Calculated properties

r2SCAN+rVV10 gives an unsupported (001) nanosheet comprising 6 cationic layers of m-ZrO₂ (P21/c) (dopants in the second cation layer: 1 Sn for Zr in a bare 2×1 cell of 54 Å²) (remark: not checked against measurements) a solution energy (taking up rutile SnO2 and giving off monoclinic ZrO2) of 0.321 eV per Sn and a change on doping in the vacuum-level step (face near the dopants minus far face) of 0.13 eV.